Computed values

We ran r²SCAN on tetragonal Mg2HgZnTe4 [I-42m] and found that its formation energy from the elements is -0.71 eV atom⁻¹.